antipolar orthorhombic (Pbca) ZrO2 with La on 6.25% of the cation sites and compensating vacancies on 1.56% of the O sites, clamped to the polar phase's (001) plane at +1% biaxial strain, in its own lowest orientation, one quasi-random Zr30La2O63 cell
functional: r²SCAN+rVV10
effective number of nearest neighbors of La: 6.5
average bond distance of La to its bonded neighbors: 2.397 angstrom
effective number of nearest neighbors of Zr: 6.7
average bond distance of Zr to its bonded neighbors: 2.153 angstrom
effective number of nearest neighbors of O: 3.4
average bond distance of O to its bonded neighbors: 2.157 angstrom